Formula  System  Functional  Wiberg bond order between the central Hf and the leaving O  IAO charge on the central Hf atom [e]  Charge of the departing O atom in the intrinsic atomic orbital basis [e]
second transition state in the aqueous cleavage of the Hf-O bond of Hf(OH)3-OHf(OH)3 (a cluster model of HfO2) by H2O2 (keeping its O-O bond)  3 further explicit waters, etchant at 1 mol/L, a path on which the metal first binds the new group; at this point: H transfer  ωB97M-V/SMD//B3LYP-D4  0.45  1.72  -0.82